Computed values

PuRh3 in Pm-3m
functional: HSE12s
mean Fermi velocity: 2.838 10⁵ m/s

C2H6Cl5TaTe in Cmc21
functional: DSH
calculated band gap: 3.95 eV

YSi3 in I4/mmm
functional: HSE06
volume: 17.5 Å³ per atom

ZrTi3N4 in Cmmm
functional: PBEsol
calculated band gap: 0.00 eV

Ag2ZnGeS4 in I-42m
functional: PET-OMAD-S (machine-learned potential)
remark: without LO-TO splitting
highest zone-center phonon frequency: 365 cm⁻¹

C2N2Se3 in Pnma, at 1 GPa
functional: PBEsol+D3(BJ)
calculated band gap: 1.71 eV

CuScTe2 in I-42d
functional: PBEsol
volume: 29.4 Å³ per atom

In3Ga2P4As in I-4m2
functional: GFN1-xTB (tight binding)
lowest optical phonon at the zone centre (negative if imaginary): 29.68 cm⁻¹

Cd3ZnS4 in R-3m, 4 GPa
functional: r2SCAN
change in volume: -4.127 %

WPt2Se3Te3 in Cm, 4 GPa
functional: r2SCAN+rVV10
bulk modulus: 75 GPa

In4Bi in P-3m1, [0001]–[11-20] shear strain: +1.2%
functional: PBEsol
reflectance at 589 nm: 86.73 %
refractive index at 589 nm: 1.531
extinction coefficient at 589 nm: 6.304
refractive index at 193 nm: 0.150
extinction coefficient at 193 nm: 1.896

Ta2Ru in C2/m
functional: HSE06
volume: 16.5 Å³ per atom

SnB2MoO6 in R-3
functional: r2SCAN
density of states within about 0.2 eV of the Fermi level: 0.279 states/eV per atom
spin polarisation near the Fermi level: 100 %
largest spin moment on one atom: 1.795 μB

NiCr2TiSe6 in R3
functional: PET-OMat-S (machine-learned potential)
volume: 19.6 Å³ per atom

RhNiAgIn3 in Amm2
functional: BEEF-vdW
density of states within about 0.2 eV of the Fermi level: 0.473 states/eV per atom

Ni2GeSi in P4/nmm, ε_biax = +3% in the (001) plane
functional: PBEsol
calculated band gap: 0.00 eV

CoAu5 in Cmmm
functional: WC
remark: not the ground state
net magnetic moment: 0.29 μB per atom

Y4N2STe2 in C2/m, -0.8% uniaxial strain along [001]
functional: HSE06
longest distance from Y to its first shell of neighbours: 2.331 Å
mean transverse strain: 0.222 %

LiBSe2 in I-42d
functional: PBEsol
onset of strong absorption (10 per μm): 3.710 eV
reflectance at 589 nm: 22.95 %
refractive index at 589 nm: 2.839
extinction coefficient at 589 nm: 0.000
refractive index at 193 nm: 2.293
extinction coefficient at 193 nm: 2.308

SmCoGe in P4/nmm
functional: r2SCAN
calculated band gap: 0.00 eV

C25H23NSe in C2
functional: r2SCAN+D3(BJ)
hole mass (harmonic mean over directions): 3.596 m_e

C7H7NO2S4 in P21/c, 1 GPa
functional: HSE06+D3
mean electron effective mass: 2.77 electron masses

RhNi2Cu2Al5 in P4mm, ε_biax = +1% in the (001) plane, all other strains zero
functional: PBEsol
density of states within about 0.2 eV of the Fermi level: 0.367 states/eV per atom
energy relative to the unstrained cell: 2.617 meV/atom
mean in-plane stress, positive in tension: 3.287 GPa

ScNiO3 in R-3c
functional: r2SCAN
density: 5.207 g/cm³
mean distance to the nearest neighbour: 1.938 Å
lattice constant a: 5.236 Å
lattice constant c: 12.22 Å
mean distance from the Sc site to its 9 nearest neighbours: 2.414 Å